Calculated properties

Formula, Symmetry, System, Method, Remark, Result
RePd5, Cmmm, "+2.4% biaxial strain in the (001) plane, other dimensions held", HSE06, -, calculated band gap 0.00 eV
hexagonal CN, "P-6m2, #187", -, RPA@r2SCAN, -, formation energy 3.43 eV per atom
tetragonal Mn3FePt4, "P4/mmm, #123", -, HSE06, not the ground state, magnetic moment 2.19 μB per atom
monoclinic Mg2V3O8, "C2/m, #12", "biaxial ε_∥ = -3%, (001) plane", r2SCAN, -, "largest spin moment on one atom 0.976 μB; energy relative to the unstrained cell 15.05 meV/atom; mean in-plane stress, positive in tension -7.423 GPa"
monoclinic C6H9NO4S, "P2_1/c, #14", 2 GPa, GW (G₀W₀@PBE), -, calculated band gap 5.87 eV
orthorhombic Li12As2BiP, "Imm2, #44", "ε_[010] = -2.4%, uniaxial", PBEsol, -, electron effective mass 0.27 electron masses
trigonal Mg3Zn3S2Se4, "P3m1, #156", 2 GPa, PBEsol, -, volume 22.3 Å³ per atom
tetragonal MgIn2SnN4, "I-42m, #121", -, PET-OMat-S (machine-learned potential), -, formation energy -0.18 eV per atom
orthorhombic GaScO3, "Cmcm, #63", -, r2SCAN, -, electron effective mass 1.24 electron masses
hexagonal Sc3As2Te, "P6_3/mmc, #194", -, HSE06, doubtful: it includes the strain energy of another functional's geometry, formation energy -1.59 eV per atom
CS2, P42/mnm, at 6 GPa, HSE06+D3, -, volume 19.3 Å³ per atom
SrLiP, P63/mmc, -, LDA, -, formation energy -1.05 eV per atom
trigonal Ti2Nb3CrN6, "P3m1, #156", -, HSE06, -, calculated band gap 0.00 eV
tetragonal Zr6Co4AgAu, "I4/mmm, #139", "uniaxial ε_[001] = +1%, ε_⊥ = 0", HSE06, -, density of states within about 0.4 eV of the Fermi level 0.845 states/eV per atom
orthorhombic MgSn2HgSe4, "Imma, #74", "Imma configuration, 62% heteroatomic pairs", r2SCAN, -, volume 24.8 Å³ per atom
orthorhombic Mg2ZnSe2Te, "Cmc2_1, #36", -, PBEsol, -, volume 26.9 Å³ per atom